Computed values

Ru4Cu3Al3 [C2/m], (100) surface, 7.3 Å film by r2SCAN → nearest-neighbor distance averaged over all atoms 2.503 Å, film thickness (nucleus to nucleus) 5.816 Å, smallest interatomic separation 2.472 Å
GeCo [#221], (110) surface, 10.4 Å film by PBE → nearest-neighbor distance averaged over all atoms 2.457 Å, film thickness (nucleus to nucleus) 8.549 Å, smallest interatomic separation 2.375 Å
ThBiSe [#129], (001) surface, 8.7 Å film by r2SCAN → nearest-neighbor distance averaged over all atoms 3.172 Å, film thickness (nucleus to nucleus) 6.644 Å, smallest interatomic separation 3.103 Å
HfZrS4 [C2/m], sheet, 2 layers by r²SCAN+D3(BJ) → nearest-neighbor distance averaged over all atoms 2.541 Å, geometric thickness (center to center of the outermost atoms) 8.765 Å, mean interlayer d-spacing 5.883 Å